Calculated properties

PBEsol on r2SCAN+rVV10 geometries run on short-circuited TaN(111)/Ga₀.₆₇Sc₀.₃₃N(0001)/TaN(111) capacitor with a wurtzite film and N-terminated electrodes, t_FE = 8 cation layers, ordered alloy (minority-cation zigzag chains), B1-TaN strained to match the FE, single domain, abrupt electrode/FE interfaces (remark: the same calculation in HSE06 missed its lab check; the electrode is strained by up to 6.5%; an electrode reconstructed) finished: electron Schottky barrier height with polarization pointing away from the interface = 1.33 eV, electron Schottky barrier height with polarization pointing toward the interface = 1.01 eV, Φ_p (P pointing away from the interface) = 1.69 eV, hole SBH at the interface on the head side of the polarization vector = 2.01 eV
r2SCAN+rVV10//rev-vdW-DF2 run on the reaction OH* → H* + O* on Si-terminated Mo3Si(110) (remark: not checked against measurements) finished: ΔE of reaction with adsorbates at infinite separation = 0.08 eV
HSE06-D3(BJ)//r2SCAN+rVV10 run on (01-12) GaF₃ with one additional GaF₃ unit, reaction Ga* + 3 F* → GaF3(g) at the added Ga atom (originally bonded to 6 F), surface unit cell of 2.01 nm² (remark: not checked against measurements) finished: desorption energy of the volatile etch product = 2.49 eV
HSE06 run on wurtzite ZnO (P63mc), vanadium (V, which isn't a vacancy) on Zn's site, charge +2, spin 1/2, about Cs symmetry, nucleus: O with 1 V at 1.81 Å and 3 Zn at 2.09 to 2.13 Å, 1.81 Å from the atom with the most spin, mean of 2 alike finished: ¹⁷O A-tensor eigenvalue of smallest magnitude = 8.00 MHz, ¹⁷O A-tensor eigenvalue of intermediate magnitude = -9.47 MHz, ¹⁷O A-tensor eigenvalue of largest magnitude = 9.82 MHz, A_iso^core(¹⁷O) = -0.01 MHz
DLPNO-CCSD(T)/CBS//B3LYP-D4 plus ωB97M-V/SMD solvation run on aqueous cleavage of the Si-Si bond of SiH(OSiH3)(SiH3)-SiH3 (a cluster model of silicon's native oxide) by HF, associative pathway, 3 additional explicit waters, etchant concentration 1 mol/L (remark: this method missed its lab check) finished: Gibbs free energy barrier at 25 °C (largest rise from the reactants or any preceding minimum) = 104.8 kJ/mol, log10 of the per-bond transition state theory rate in s⁻¹ at 25 °C in 1 M etchant = -5.6
PBE0-D3(BJ) run on gaseous [CuF]2 finished: shortest Cu-F bond in the coordination sphere of the central atom = 1.729 angstrom, max. Cu-F bond length (central atom to ligand) = 1.905 angstrom, central Cu atomic charge from intrinsic atomic orbitals = 0.69 e, Bader charge of the central Cu atom = 0.65 e, through-space distance between the two central atoms = 2.378 angstrom
PBE0-D3(BJ) run on gas-phase reaction SiBr4 + NH3 → SiBr3(NH2) + HBr finished: absolute value of the TS imaginary frequency = 127 cm^-1, N-H distance of the breaking bond at the TS = 1.086 angstrom, Si-Br distance of the breaking bond at the TS = 3.091 angstrom, internuclear distance of the partially formed Br-H bond in the activated complex = 1.972 angstrom, internuclear distance of the partially formed Si-N bond in the activated complex = 1.844 angstrom
r2SCAN + T-matrix and Boltzmann transport run on rhombohedral indium gallium zinc oxide (R3m), silicon substitutional on zinc, ordered cell, defect charge +2, defect density 1e20 cm⁻³, scattering by free carriers not included (remark: this method missed its lab check on dopants that give free carriers; the defect's scattering is probably a little low; the real, disordered material conducts heat much less well) finished: average phonon-defect scattering rate at 0.5 THz = 0.12 ns⁻¹, average phonon-defect scattering rate at 1 THz = 2.6 ns⁻¹, average phonon-defect scattering rate at 1.5 THz = 25 ns⁻¹, average phonon-defect scattering rate at 2 THz = 160 ns⁻¹, average phonon-defect scattering rate at 3 THz = 65 ns⁻¹, average phonon-defect scattering rate at 4 THz = 89 ns⁻¹
HSE06-D3(BJ)//r2SCAN+rVV10 run on a-SiO₂ slab carrying 1.4 free OH per nm² of surface, etch step (*O)3Si(OH) + H2O(g) → (*O)2Si(OH)2 + *OH (H2O breaking the Si-O back bond), reaction site: Si, initial bonds to O: 1.62, 1.64, 1.64 and 1.66 Å, bond broken: 1.66 Å, cell area: 1.45 nm² (remark: r2SCAN+rVV10 missed its lab check on barriers; a higher saddle may lie on the way; one patch of a glass that a learned potential made; one site of one small amorphous model; other bonds change too; the surface is metastable, as it has a lower form) finished: barrier height ΔE‡ above the adsorbed pre-reaction complex = 1.15 eV, transition state energy E_TS referenced to the free reactants = 0.10 eV, activation energy of the reverse reaction = 2.02 eV, overall activation barrier ΔE‡ (largest uphill difference between any state and a subsequent one) = 1.15 eV
PBEsol run on Al-doped polar orthorhombic HfO₂ (Pca2₁) with Al on 6.25% of cation sites and charge-compensating vacancies on 1.56% of O sites, (001)-oriented film at -3% epitaxial strain, biaxial, one Hf₃₀Al₂O₆₃ special quasirandom structure, uniform switching in which polar layers become spacers and vice versa (remark: not checked against measurements) finished: switching barrier E_b = 69.0 meV per formula unit, energy of the switched state relative to the initial state, with the dopant sites unchanged = 34.8 meV per formula unit, spontaneous polarization P_s (half the switched charge along c) = 54.7 μC/cm2
PBE0-D3(BJ) run on the gas-phase reaction PMe2(OSiMe3) → PMe2 + OSiMe3 finished: P-O bond distance to the departing ligand in the reactant complex = 1.647 angstrom, total Wiberg-Mayer bond index to the leaving ligand = 0.82, relaxed force constant of the cleaved bond, before cleavage = 405 N/m, Bader charge of the leaving ligand in the reactant = -0.77 e, non-ZPE-corrected dissociation energy to fragments in their unrelaxed geometries = 412 kJ/mol
rev-vdW-DF2 run on Sb adatom on a free-standing 1H-NbS₂ monolayer containing a single top-layer S vacancy, initial adsorption site, atom arriving from below (remark: the same calculation in r2SCAN+rVV10 missed its lab check) finished: atom height above the monolayer mid-plane = -2.24 angstrom
LAK on r2SCAN geometries run on amorphous In-Ga oxide (In:Ga = 1:1), O atom (bonded to 2 In and 2 Ga at 1.83 to 2.17 Å), defect-free, quenched sample 2 (remark: such values missed their lab check; a learned potential made the glass) finished: nuclear quadrupole coupling constant C_Q of ¹⁷O = 2.16 MHz
PBEsol run on polar orthorhombic (space group No. 29) HfO₂ co-substituted with Y (6.25% of cation sites) and Sc (6.25% of cation sites) plus compensating O-site vacancies (3.12% of O sites), no applied stress, one quasirandom Hf₂₈Y₂Sc₂O₆₂ supercell, single-domain homogeneous reversal, Pbcm-mediated, O crossing from one side of the cation planes to the other (remark: not checked against measurements) finished: switching barrier E_b = 165.9 meV per formula unit, energy of the switched state relative to the initial state, with the dopant sites unchanged = -1.2 meV per formula unit, spontaneous polarization P_s (half the switched charge along c) = 69.4 μC/cm2
PBEsol (partly with r2SCAN force constants) + T-matrix and Boltzmann transport run on beta-Si3N4 (P63/m), interstitial As, charge +2, 1 unpaired electron, no free-carrier scattering, 1e20 defects/cm³ (remark: the same calculation in r2SCAN missed its lab check on dopants that give free carriers; the defect's scattering is probably a little low; leaves out scattering by the defect's spin or reorientation; this method makes the pure crystal's conductivity far too high; rough, as an atom is too loosely held to be harmonic) finished: average phonon-defect scattering rate at 2 THz due to force-constant changes only = 0.66 ns⁻¹, average phonon-defect scattering rate at 3 THz due to force-constant changes only = 5.2 ns⁻¹, average phonon-defect scattering rate at 4 THz due to force-constant changes only = 6.0 ns⁻¹, average phonon-defect scattering rate at 6 THz due to force-constant changes only = 46 ns⁻¹, average phonon-defect scattering rate at 8 THz due to force-constant changes only = 100 ns⁻¹, average phonon-defect scattering rate at 12 THz due to force-constant changes only = 110 ns⁻¹
r2SCAN-D4//ωB97X-D3(BJ) run on dissociative ionization of gas-phase SiH₃I by electron impact to give SiH₂I⁺ + H + 2e⁻ (remark: not checked against measurements) finished: thermodynamic energy threshold E_thr at 0 K = 11.39 eV
scalar-relativistic LDA run on neutral Sc atom interacting with a neutral Cs atom in vacuum, lowest electronic state found, unrestricted calculation (remark: unlike r2SCAN's) finished: excess of α over β electrons at an interatomic distance of 0.35 Å = 4, excess of α over β electrons at an interatomic distance of 1 Å = 2, excess of α over β electrons at an interatomic distance of 1.4 Å = 2
scalar-relativistic LDA run on an isolated pair of neutral Be and Sc atoms, lowest electronic state found, head-on collision, by centre-of-mass energy (remark: not checked against measurements) finished: internuclear separation at closest approach for E = 1000 eV = 0.2809 angstrom, internuclear separation at closest approach for E = 3000 eV = 0.1592 angstrom
r2SCAN+rVV10 run on a free-standing (111) film of 5 cation layers cut from polar orthorhombic (Pca21) Hf0.5Zr0.5O2, polar axis c, Hf and Zr in alternate planes, with 2 H2O taken up on each face per 45 Å² cell (remark: not checked against measurements) finished: ratio of mid-film to bulk polar displacement along the bulk polar direction = 78 %, size of the in-plane polar shift between the cation and anion sublattices in the middle of the film = 0.226 angstrom, mid-slab polar offset of cations from anions in the direction of the positive surface = 0.069 angstrom
PBEsol ΔSCF on r2SCAN+rVV10 geometries run on amorphous Al₂O₃ surface with OH at an areal density of 7.2 nm⁻², surface Al atom (bonded to 5 O, and to Cl of the adsorbate; 1.9 Å below the adsorbate-free surface's top heavy atom) beside intact adsorbed InCl3, coverage = 0.90/nm2 (remark: its lab check passed, but had no case like this; one small patch, and a learned potential made the glass; the surface is metastable, as it has a lower form; a bond of the surface opens) finished: Al 2p3/2 core-level shift with respect to the substrate line = 0.59 eV
PBEsol run on wurtzite AlN alloyed with In at 8.33% of the cation sites, zero pressure, one Al₄₄In₄N₄₈ SQS finished: √(C_33^D/ρ) = 9.99 km s⁻¹
B2GP-PLYP-D3(BJ)//ωB97X-D3(BJ) run on gaseous FeH2(CO), name: carbonyldihydridoiron (remark: not checked against measurements; a ground state's spin is unsure) finished: vertical IE = 8.88 eV, IE_ad (rearranged cation structure) = 6.14 eV
transition-state theory on PBEsol with r2SCAN+rVV10's prefactor run on a single Cu adatom at an A step (with a square microfacet), with Al in every second site of its edge, of Cu(111) (remark: the same calculation in r2SCAN+rVV10 missed its lab check on barriers; the added element's arrangement is assumed; only a scale, as the barrier is under 3 kT) finished: terrace hopping rate per path at 25 °C = 2.2e+11 s⁻¹, terrace hopping rate per path at 100 °C = 3.5e+11 s⁻¹, terrace hopping rate per path at 250 °C = 5.7e+11 s⁻¹, terrace hopping rate per path at 400 °C = 7.6e+11 s⁻¹
RPBE//rev-vdW-DF2 run on reaction Ru(CH2CHCH2)(CH2CCH2)(cod)* → Ru(CH2CHCH2)(cod)* + CH2CCH2* on Ru(0001), cod: 1,5-cyclooctadiene (remark: this method puts whole depositions too far uphill; a bond is so stretched that an adsorbate may be little more than its pieces) finished: ΔE of reaction with adsorbates at infinite separation = -0.69 eV